La/Li-substituted SrHfO3 in the perovskite structure (1 Sr-site La and 1 Sr-site Li per 8 f.u.), lowest arrangement found, stress-free, space group Pm, pseudocubic axes a ≤ b ≤ c
functional: r2SCAN+rVV10
remark: not checked against measurements; includes local shifts around the defects
average polar displacement of Hf along a: 0.025 angstrom
mean Hf polar displacement along the b axis: 0.040 angstrom
mean Hf polar displacement ⟨uc⟩: 0.000 angstrom
P_ion (formal charges): 10.7 μC cm⁻²